Computed values

Compound & Symmetry & Case & Theory & Result \\
\hline
Au$_3$CuIn & P2$_1$/c, No. 14 & (001) facet, 8.3 Å film & PET-MAD-S 1.6 (machine-learned potential) & E$_{surf}$ 0.82 J m⁻² \\
Y$_6$Sb$_2$AsTe$_3$ & P$\bar{1}$, No. 2 & $\mathrm{V_{Te}}^{0}$ defect (site 2 of 2), 36-atom cell & DFT (r2SCAN) & density of states within about 0.4 eV of the Fermi energy 0.384 states/eV per atom \\